Calculated properties

r2SCAN+rVV10 gives one Ta atom on free-standing pristine monolayer 1H-WSe2, at 6% biaxial tension (at the relaxed adatom position) (remark: the spin state depends on the k-mesh) a Hirshfeld moment on Ta of 2.72 Bohr magnetons and a total magnetisation of 3 Bohr magnetons.